Computed values

Cu3Au-type SnPt$_3$ by DFT-r2SCAN -> N(E) within ~0.2 eV of E$_F$ 0.274 states/eV per atom, ⟨v$_F$⟩ 3.291 10⁵ m/s